DFT results

Formula & Symmetry & Case & Method & Remark & Substitutional energy [eV] \\
\hline
La2Ni2SbP & No. 187 & Cu at the Ni position (Cu_Ni) (next to 3 Sb), 1 of 8 replaced & DFT (PBEsol) & - & 0.3 \\
CdGa4P4S & No. 8 & Ge at the Ga position (Ge_Ga) (site 2 of 4), 1 of 12 replaced & hybrid DFT (HSE06) & doubtful: it includes the strain energy of another functional's geometry & 2.0 \\
Ti5Pt3 & P-4m2 & Au substituting for Pt (12-fold site), 1 in 12 & r2SCAN+rVV10 & - & 1.3 \\
Cs3CdBr5 (cesium cadmium bromide) & No. 140 & Al at the Cd position (Al_Cd), 1 of 4 replaced & TM & doubtful: it includes the strain energy of another functional's geometry & 1.2 \\
Hf4ZnGeC2 & P-6m2 & Ta substituting for Hf (site 2 of 2), 1 in 16 & r2SCAN+D3(BJ) & - & 0.3 \\
Cd4Zn3SeTe6 & No. 160 & Bi at the Te position (Bi_Te) (site 3 of 6), 1 of 18 replaced & SOGGA & doubtful: it includes the strain energy of another functional's geometry & 1.8 \\
SnGeSi10 & No. 25 & P at the Si position (P_Si) (site 8 of 10), 1 of 20 replaced & AM05 & doubtful: it includes the strain energy of another functional's geometry & 0.1 \\
TaRuPd2 intermetallic & No. 123 & Fe at the Ru position (Fe_Ru), 1 of 8 replaced & DFT (r2SCAN) & doubtful & 0.2 \\
Ge2ZrTiO6 & No. 160 & Li at the Ge position (Li_Ge) (site 2 of 2), 1 of 6 replaced & OFR2 & doubtful & -0.3 \\
Co2Al5 intermetallic & No. 194 & Ga at the Al position (Ga_Al) (next to 10 Al and 3 Co), 1 of 20 replaced & hybrid DFT (HSE06) & - & 0.3 \\
Ba6RhPd2Au & R3 & Pt substituting for Rh, 1 in 4 & hybrid DFT (HSE06) & doubtful: the cells may differ in a second way, such as a distortion that only some of them made, so their differences needn't come from the stated change & -1.3 \\
cubic lutetium pyrogermanate & - & Ga at the Ge position (Ga_Ge), 1 of 8 replaced & DFT (PBEsol) & - & 1.7 \\